Calculated properties

crystal; space group; system; method; remark; result; lab value
KAlSiO4; I-4; -1.5% biaxial strain in the (001) plane; r2SCAN0; -; "onset of strong absorption (10 per μm) 9.277 eV; reflectance at 589 nm 3.508 %; refractive index at 589 nm 1.461; extinction coefficient at 589 nm 0.000; refractive index at 193 nm 1.543; extinction coefficient at 193 nm 0.000"; unstrained KAlSiO4 (kaliophilite): refractive index = 1.532 (at 589 nm)
CsMg3ZnNAs2; Pmm2; -; r²SCAN; -; calculated smallest direct gap 0.420 eV; -
BeZrIrAl; P-42m; -; r²SCAN; -; formation energy -0.6 eV per atom; -
YScPt2; P4/mmm; -; MS2; doubtful: it includes the strain energy of another functional's geometry; formation energy -1.2 eV per atom; -
CuBiS; P1; -; r²SCAN; -; formation energy -0.2 eV per atom; -
HfNbSe4; P-3m1; -; PBEsol+DMFT; -; calculated band gap 0.0 eV; -
ordered MgSn0.5Si0.5N2; I-4; -4.5% (001) biaxial strain; r²SCAN; -; calculated band gap 2.8 eV; -
Ba2Pd2TeSeO12; C2; on the lattice of Ca2Pd2TeSeO12; r²SCAN; -; electron effective mass 1.50 electron masses; -
CaIn2Bi2; P6_3/mmc; -; r²SCAN; -; "elastic constant C44 18.84 GPa; Poisson's ratio (Hill average) 0.268; longitudinal speed of sound in a polycrystal 3.083 km/s; transverse speed of sound in a polycrystal 1.737 km/s; elastic Debye temperature 176.9 K"; -
Y3Pd2Hg4; C2/m; -; LDA; -; calculated band gap 0.0 eV; -
Sn2CoNi9; P4/mmm; -; MACE-MPA-0 (machine-learned potential); -; volume 12 Å³ per atom; -
Rh5Fe; P4/mmm; -; PBEsol; not the ground state; "density of states within about 0.2 eV of the Fermi level 1.276 states/eV per atom; spin polarisation near the Fermi level 3.36 %; largest spin moment on one atom 2.417 μB"; -
chalcopyrite MgGeAs2; -; at 0.5 GPa; MACE-MPA-0 (machine-learned potential); -; volume 25 Å³ per atom; -
Sr4PdCuZn2; P-6m2; -; rVV10; -; formation energy -0.3 eV per atom; -
HgO; P3221; +1% uniaxial strain along [11-20]; r2SCAN+D3(BJ); -; electron effective mass 2.16 electron masses; -
HfZn3Ga3; R-3m; -1.5% biaxial strain in the (0001) plane; r²SCAN; -; strain normal to the (0001) plane 0.691 %; -
Nb7Ge; I4/mmm; uniaxial [110] strain of +3%, laterally clamped; PET-OMat-S (machine-learned potential); -; "energy relative to the unstrained cell 9.658 meV/atom; uniaxial stress, positive in tension 5.587 GPa"; -
Sn2S3Se; P3m1; -; r2SCAN+D3(BJ); -; "lattice constant a 3.701 Å; lattice constant c 24.08 Å; density 4.798 g/cm³; mean distance to the nearest neighbour 2.597 Å; shortest distance from S to its first shell of neighbours 2.580 Å; longest distance from S to its first shell of neighbours 2.585 Å"; -
Ba3As2S8; P-3m1; -1.5% (0001) biaxial strain; PET-MAD-S 1.6+D3(BJ) (machine-learned potential); -; volume 26 Å³ per atom; -
Ni3Cd; Pmm2; with the lattice vectors of Ni3Ag; LDA; -; calculated band gap 0.0 eV; -
CoCrS2Br2; -; sheet, +1% uniaxial strain along a shortest lattice vector; PBEsol; -; "lattice constant a 3.443 Å; lattice constant b 9.001 Å; mean distance to the nearest neighbour 2.314 Å; height between the outermost atoms 5.720 Å; shortest distance from S to its first shell of neighbours 2.204 Å; longest distance from S to its first shell of neighbours 2.391 Å"; -
Rh3Ni3Ru2Al8; P4/mmm; -; r²SCAN; -; "density of states within about 0.4 eV of the Fermi level 0.327 states/eV per atom; shear modulus (Hill average) 105.6 GPa; Young's modulus (Hill average) 269.8 GPa; elastic constant C11 357.9 GPa; elastic constant C12 100.2 GPa; elastic constant C13 145.0 GPa"; -
VPd2Cu; Fmmm; -; optB86b-vdW; -; "density of states within about 0.4 eV of the Fermi level 0.823 states/eV per atom; largest spin moment on one atom 1.257 μB"; -
Ta6FeAlGa; P-6; under uniaxial strain of -0.5% in the [0001] direction; BEEF-vdW; -; density of states within about 0.2 eV of the Fermi level 0.610 states/eV per atom; -
Mo3VSe4Te4; Pm; under uniaxial strain of -3% in the [010] direction; r2SCAN+rVV10; -; "density of states within about 0.4 eV of the Fermi level 0.376 states/eV per atom; energy relative to the unstrained cell 8.799 meV/atom; uniaxial stress, positive in tension -3.782 GPa"; -
MgNi2O3; C2/c; -; HSE06; not the ground state; "largest spin moment on one atom 1.727 μB; energy relative to the Immm order 0.024 meV/atom"; -
La2OSeF2; R-3m; at 12 GPa; r²SCAN; -; hole mass (harmonic mean over directions) 1.251 m_e; -
CrCo2; Pnma; -; HSE06; -; volume 10 Å³ per atom; -
MnCo2Pt8; C2/m; -3% (100) biaxial strain; r²SCAN; -; calculated band gap 0.0 eV; -
CsCdP3O6; R3; -; LDA; -; electron effective mass 0.88 electron masses; -
Nb6GaPb; Pm-3; -; r²SCAN; -; formation energy -0.1 eV per atom; -
Pt5Co2Sn; I4/mmm; -; MACE-MPA-0 (machine-learned potential); -; "elastic constant C44 63.21 GPa; Poisson's ratio (Hill average) 0.364; longitudinal speed of sound in a polycrystal 4.204 km/s; transverse speed of sound in a polycrystal 1.946 km/s; elastic Debye temperature 263.4 K"; -